am-InGaZnO4, O atom (bonded to 1 Ga and 2 Zn; 3.35 Å from the defect) at an O vacancy (charge 0; the missing O was bonded to 1 In, 1 Ga and 1 Zn; nearest metals Ga at 1.7 Å, Zn at 1.8 Å, In at 2.4 Å, Zn at 3.2 Å and In at 3.4 Å) by r2SCAN (remark: not checked against measurements; a learned potential made the glass; with the core hole its sign may differ) -> ΔEB(O 1s, initial state) with respect to the pristine-film O average -0.28 eV, initial-state oxygen 1s core-electron binding energy minus that of the same atom without the defect -0.07 eV